Pm-3m YPd3(100) on Fm-3m CaS(100) by r2SCAN+rVV10 (remark: this method failed a lab check: work of separation) → work of separation 1.49 J/m²
mercuric iodide (001)/hafnium oxide (001) [Pbca] interface by r2SCAN+rVV10 with HSE06 band edges → valence offset (film less substrate) 2.18 eV, conduction offset (film less substrate) -2.06 eV
barium zinc oxysulfide (010)/CaZnF4(101) interface by r2SCAN+rVV10 with HSE06 band edges → valence offset (film less substrate) 4.19 eV, conduction offset (film less substrate) -0.26 eV
zirconium diselenide/hafnium disulfide van der Waals heterostructure by r2SCAN+rVV10 → binding energy 13.71 meV/Å², spacing 3.358 Å, interface dipole 0.001 eV
trigonal lanthanum oxide (0001)/Cu2MgSiSe4(010) interface by r2SCAN+rVV10 with HSE06 band edges → valence offset (film less substrate) -2.00 eV, conduction offset (film less substrate) 1.16 eV
barium aluminate (0001) covered by tantalum(111) by r2SCAN+rVV10 with HSE06 band edges (remark: this method failed a lab check: a barrier's change between two metals on one substrate) → electron barrier 1.61 eV, hole barrier 4.02 eV
Ga in place of Si at the interface of CoSi2(110) on Si(110), 1.59×10¹⁴ per cm² by r²SCAN (remark: an idealized interface; this method failed its lab check) → shift of the electron barrier (doped less clean) 0.11 eV
Pb0.5Ba0.5SnO3–LaY0.75Ga0.25O3 heterointerface, pseudomorphic on Pb0.5Ba0.5SnO3(001) by a dielectric-dependent hybrid + SOC (remark: this method failed a lab check: barrier for electrons) → electron barrier from the first layer into the second 3.302 eV
Bi2In4S9(100)/praseodymium oxychloride (001) interface by r2SCAN+rVV10 with HSE06 band edges (remark: 4f levels left out) → valence offset (film less substrate) 0.59 eV, conduction offset (film less substrate) -3.00 eV
gold(111)/ilmenite-structured magnesium titanate (0001) interface by r2SCAN+rVV10 → spacing 2.47 Å
hexagonal gallium nitride (11-20)/Ba4Sb2O(001) interface by r2SCAN+rVV10 with HSE06 band edges → valence offset (film less substrate) -2.31 eV, conduction offset (film less substrate) -0.07 eV
Pd2Ga/β-Ga2O3(001) interface by r2SCAN with HSE06 band edges (remark: this method failed its lab check) → electron barrier 1.41 eV, hole barrier 2.78 eV
sodium/zinc sulfide (110) interface by r²SCAN → interface energy -1.71 J/m²
Ge0.65625Si0.34375–Ge0.3125Si0.6875 heterointerface, pseudomorphic on Si0.5625Ge0.4375(001) by HSE06 + SOC → electron barrier from the first layer into the second -0.257 eV, hole barrier from the first layer into the second 0.309 eV, calculated first layer's gap 0.879 eV, calculated second layer's gap 0.931 eV
LaRh(010)/arsenic trisulfide (010) interface by r2SCAN+rVV10 → shortest distance across 2.29 Å, interface dipole -2.09 eV
crystalline HfTaN2/a-ZrO2, with 4.5 O/nm² at the interface by r²SCAN (remark: a learned potential made the glass; this method failed its lab check) → effective work function 4.013 eV